crystal & space group & method & remark & result \\
\hline
PbNb$_5$Se$_8$ & C2/m & r2SCAN, for the best-conducting or the mean polarisation & above a zero of ε1 at 0.75 eV that is too damped to count & ħω_p of the lowest plasmon (most conductive polarisation or polarisation average) 20.89 eV \\
ScAlCO & R-3m & DD-r2SCANH & - & calculated band gap 1.3 eV \\
Li4BN2Cl & R-3m & r2SCAN & - & E$_{form}$ -1.1 eV per atom \\
scandium oxyfluoride & Imma & HSE06 & - & net magnetization 0.0 μB per atom \\
LuYAu2 & Fm-3m & r2SCAN with the coupling to phonons & - & electronic specific heat coefficient γ calculated with r2SCAN 7.16 mJ/(mol K²) \\
lithium monoboride & P6$_3$/mmc & r2SCAN & - & smallest principal value of the phonon-limited resistivity tensor at 300 K 4.52 uOhm cm; maximum-to-minimum directional resistivity ratio 10.07; electrical resistivity due to phonon scattering at 77 K, calculated with Ziman's formula and the r2SCAN functional 1.10 uOhm cm; r2SCAN phonon-limited TCR at 300 K 0.43 % per K; Drude relaxation time at 300 K (r2SCAN) 17.8 fs; intraband plasma energy at the r2SCAN level 4.93 eV \\
CaP$_5$ & P2$_1$/m & r2SCAN & - & atomic volume 21 Å3/atom \\
Cd$_2$SbSe$_2$I$_3$ & R3m & r2SCAN & - & net magnetization 0.0 μB per atom \\